With LDA, we obtain for Nb4Co2Ag (Cmmm) a density of states within about 0.4 eV of the Fermi level of 1.076 states/eV per atom.